Simulation summary

According to DFT-LDA, Li₃SbS₃ (lithium thioantimonite) (R-3, no. 148) ((0001)-plane biaxial strain: -2%) has a hole conductivity effective mass (directional harmonic mean) of 0.810 m₀. According to r2SCAN meta-GGA, 2H-BaNiO3 (P63/mmc) (+1% biaxial strain in the (0001) plane) has a hole conductivity effective mass (directional harmonic mean) of 2.204 m₀, an E(ε) − E(0) of 1.488 meV atom⁻¹ and a ⟨σ_∥⟩ (tension positive) of 2.147 GPa. According to rev-vdW-DF2, dimorphite (tetraarsenic trisulfide) has a hole conductivity effective mass (directional harmonic mean) of 1.227 m₀. According to r2SCAN+rVV10, CaAg₂S₂ (P-3m1, no. 164) (at 20 gigapascals) has a hole conductivity effective mass (directional harmonic mean) of 0.480 m₀ and a 50th-percentile optical transition energy of 5.907 eV.